r2SCAN ΔSCF predicts that a W atom (bonded to 2 O at 2.20 to 2.35 Å, 9 W at 2.66 to 3.27 Å and 1 Al at 2.70 Å; bonded to the added Al; in the electrode's outer plane) at Al on W's site (in the electrode's outer plane) in a stack of metal-insulator-metal stack (amorphous HfO2, W(110) electrodes, O excess of 6.2 atoms/nm²) (remark: atoms' shifts narrowly missed their lab check; one small model of the interface; the stack has a lower, rebuilt form) has a XPS binding-energy shift of W 4f from the same atom's defect-free value of -0.25 eV.

HSE06 ΔSCF on r2SCAN geometries predicts that rhenium incorporated on the tungsten sublattice complexed with nitrogen incorporated on the selenium sublattice in 2H-tungsten(IV) selenide (2H polytype, at the measured lattice, charge 0, atom: W with 1 N at 2.02 Å and 5 Se at 2.54 to 2.55 Å, 2.0 Å from the defect) (remark: such values missed their lab check, which had only other elements) has a ΔE_B(W 4f) relative to the perfect crystal of 0.19 eV.

LAK ΔSCF on r2SCAN geometries predicts that a W atom (bonded to 1 O at 2.29 Å and 11 W at 2.72 to 3.32 Å; 2.9 Å from the defect's centre; 1.4 Å into the electrode from the electrode's outer plane that the polarization points towards) at a W vacancy (in the electrode's outer plane that the polarization points towards) in a stack of orthorhombic Hf0.5Zr0.5O2 MIM structure (W(001) electrodes, O excess of 6.0 atoms/nm²) (remark: atoms' shifts narrowly missed their lab check; one small model of the interface; the stack has a lower, rebuilt form; includes a wider rearrangement of the stack; atoms move off their sites) has a XPS binding-energy shift of W 4f from the same atom's defect-free value of 0.37 eV.